Simulation summary

crystal	symmetry	system	theory	remark	specific surface energy [J m⁻²]
hexagonal YH3O3	#176	(0001) surface, d_slab = 7.0 Å	PBEsol	-	0.64
Fe2Ge	#139	(001) surface, d_slab = 11.6 Å	MACE-MPA-0 (machine-learned potential)	-	2.61
Ti3Ir2NiInAl2	#38	(010) surface, d_slab = 12.5 Å	HSE06	doubtful: it includes the strain energy of another functional's geometry	2.93
LaCoAl	#57	(100) surface, d_slab = 16.7 Å	PET-OMat-S (machine-learned potential)	-	0.50
LuO2	#12	(010) surface, d_slab = 7.1 Å	PBEsol	-	1.49
La2PtPd2	#71	(001) surface, d_slab = 12.1 Å	r²SCAN+rVV10	-	1.62
ScRhAu2	I4/mmm	(100) surface, 5.8 Å film	HSE12	doubtful: it includes the strain energy of another functional's geometry	1.83
Ag2Al	#11	(010) surface, d_slab = 8.9 Å	r²SCAN+SOC	doubtful: it includes the strain energy of another functional's geometry	1.06
MgSi2O5	#63	(001) surface, d_slab = 9.6 Å	r2SCAN	-	0.91
Ti3Co2Cu3	#189	(10-10) surface, d_slab = 5.6 Å	HSE06	doubtful: it includes the strain energy of another functional's geometry	2.76
Ti2NbGe2	#127	(100) surface, d_slab = 6.8 Å	HSEsol	doubtful: it includes the strain energy of another functional's geometry	2.71
TaPt2Ni	#59	(100) surface, d_slab = 8.8 Å	SG4	doubtful: it includes the strain energy of another functional's geometry	2.43
TiNiAg	I4mm	(110) surface, 8.9 Å film	MACE-MPA-0 (machine-learned potential)	-	1.40
TiNi3Al4	#139	(100) surface, d_slab = 3.9 Å	MEAM (force field)	-	1.59
ScRh6Ga5	#65	(010) surface, d_slab = 12.8 Å	r²SCAN+SOC	-	1.53
Zr2BTe	#194	(11-20) surface, d_slab = 5.4 Å	r2SCAN	-	1.83
Ta3W2Mo	#156	(11-20) surface, d_slab = 6.8 Å	PET-OMat-S (machine-learned potential)	-	2.69
ZrMoO4	#65	(100) surface, d_slab = 10.0 Å	r2SCAN	-	1.21
Pb2O3	#62	(001) surface, d_slab = 8.8 Å	WC	doubtful: it includes the strain energy of another functional's geometry	0.84
Ti2Al	#194	(10-10) surface, d_slab = 3.9 Å	r²SCAN+rVV10	-	2.54
AgAl3	#129	(100) surface, d_slab = 12.9 Å	r2SCAN	-	0.98
RuCo6	R-3	(10-11) surface, 4.1 Å film	r2SCAN	-	2.67
Y5Ir4Ni	#123	(101) surface, d_slab = 9.8 Å	SevenNet-0 (machine-learned potential)	-	1.51
LaYZn2In2	#164	(11-20) surface, d_slab = 4.6 Å	AM05	doubtful: it includes the strain energy of another functional's geometry	1.23
Ca2BiSb	#160	(11-20) surface, d_slab = 7.3 Å	r²SCAN+SOC	doubtful: it includes the strain energy of another functional's geometry	0.73
RhCu3Ga3	P63/m	(0001) surface, 10.3 Å film	HISS	doubtful: it includes the strain energy of another functional's geometry	1.09
In2Ga3As2Sb3	#44	(100) surface, d_slab = 8.6 Å	vdW-DF-cx	doubtful: it includes the strain energy of another functional's geometry	0.59
Ti2CrCN2	#71	(010) surface, d_slab = 8.3 Å	HSE06	doubtful: it includes the strain energy of another functional's geometry	1.52
Zr6Ti12O	#166	(11-20) surface, d_slab = 9.0 Å	GAM	doubtful: it includes the strain energy of another functional's geometry	2.24
ZrTa2SiC4	#156	(11-20) surface, d_slab = 8.4 Å	PBEsol	-	1.84
SrAu5Ga	#119	(100) surface, d_slab = 7.1 Å	r2SCAN	-	0.80
NiAs-type AlP	-	(10-10) surface, d_slab = 9.3 Å	r²SCAN+rVV10	doubtful: it includes the strain energy of another functional's geometry	1.36